{"formula": "MnNaP", "sg": "P4/nmm", "case": "(100) surface plane, 5.6 Å thin film", "xc": "DFT-LDA", "E_vac − EF [eV]": 3.07}
{"formula": "titanium monosulfide", "sg": "P-6m2", "case": "(11-20) surface plane, 9.7 Å thin film", "xc": "r²SCAN", "E_vac − EF [eV]": 3.49}
{"formula": "AgAuPdSn", "sg": "Pmn21", "case": "(100) surface plane, 7.0 Å thin film", "xc": "AM05", "E_vac − EF [eV]": 4.63}
{"formula": "cupric oxide", "sg": "P42/mmc", "case": "(101) surface plane, 7.7 Å thin film", "expt.": "CuO (C2/c): work function 5.34 eV (photoemission)", "xc": "GGA-PBE", "E_vac − EF [eV]": 5.44}
{"formula": "CN2Ti3", "sg": "I4/mmm", "case": "(001) surface plane, 19.1 Å thin film", "xc": "GGA-PBEsol", "E_vac − EF [eV]": 3.05}
{"formula": "Ge2NbTi", "sg": "Cmmm", "case": "(010) surface plane, 7.0 Å thin film", "xc": "RPBE", "E_vac − EF [eV]": 3.54}
{"formula": "C49 zirconium disilicide", "case": "(001) surface plane, 3.7 Å thin film", "expt.": "ZrSi2 (Cmcm): work function 3.9 eV (approximate mid-value of reported values)", "xc": "r²SCAN", "E_vac − EF [eV]": 4.21}
{"formula": "ordered W0.5Mo0.5Si2", "sg": "I41/amd", "case": "(001) surface plane, 11.7 Å thin film", "xc": "GGA-PBEsol", "E_vac − EF [eV]": 4.49}